Calculated properties

Calculations on SbS2ClF6 in P1 with rev-vdW-DF2 yield an enthalpy of formation of -1.56 eV per atom. With r2SCAN, we obtain for YbBeSn in P63mc a modulus of rigidity of 45 GPa and a Young's modulus of 108 GPa.